Calculated properties

[rev-vdW-DF2] clean Si(111)-2×2 with adatoms, band of the rock of BH2 bonded to Si (one mode per cell) at the reacting site after the step BH3(g) → BH2* + H* (at an adatom and the nearest rest atom (bare Si and bare Si)), 1.5 nm² cell (remark: the product may have lower forms): ν̃_harm = 604 cm^-1
[GGA-PBEsol] (0001) surface of β-Si3N4 bearing 6.0 NH2 and 6.0 NH per square nanometer, band of the symmetric C-H stretch of CH3 bonded to N (mixed with the C-H stretch of CH2 bonded to C and N; one mode per cell) at the reacting site after the step N-H* + Hf(NEtMe)4 → N-Hf(NEtMe)3* + HNEtMe, 1.5 nm² cell (remark: such values missed their lab check in r2SCAN+rVV10; the product may have lower forms): ν̃_harm = 2845 cm^-1
[RPBE at r2SCAN's lattice] alpha-Al2O3 (R-3c), C on Al's site, charge +3, C1 but nearly C3 symmetry, local vibrational mode: the 3rd highest of 3, mostly of atoms other than the defect's C (remark: its lab check passed, but had no case like this): ν_harm = 1028 cm^-1
[GGA-PBEsol] pristine Ru(0001) slab, band of the C-C stretch of CH bonded to two C and Ru (the 2nd highest in wavenumber of 4 such; one mode per cell) at the reacting site after the step aniline → NHPh* + H* (aniline dissociates at a bond to H), 1.0 nm² cell (remark: such values missed their lab check in r2SCAN+rVV10; the product may have lower forms): ν̃_harm = 1349 cm^-1